Computed values

- cubic nickel indium germanide Ni4InGe3 (Im-3m): HSE06 hybrid DFT volume 13.2 Å³/atom